First-principles data

| crystal | case | theory | remark | out-of-plane electric field in the film (negative if it opposes the polarization) [MV/cm] |
|---|---|---|---|---|
| tetragonal-phase (P4mm) PbZr0.5Ti0.5O3(001) with MoO2-terminated SrMoO3(001) top and bottom contacts shorted together | 17 cation planes thick, ending in PbO, ordered alloy, cubic perovskite SrMoO3 strained to fit the film, abrupt single-domain model | r2SCAN+rVV10 | not checked against measurements; sensitive to spin; carriers spilled into the film in r2SCAN+rVV10, so barriers and fields reflect a pinned band edge, not the interface | -3.7 |
| wurtzite Al0.67Sc0.33N(0001) film sandwiched between two Pt(111) electrodes under short-circuit boundary conditions | 8 cation planes thick, ordered alloy with zigzag chains of the rarer cation, fcc Pt strained to fit the film, abrupt single-domain model, with Al in place of all the outermost cations at its top interface, polarized away from the top interface | r2SCAN+rVV10 | not checked against measurements | 1.3 |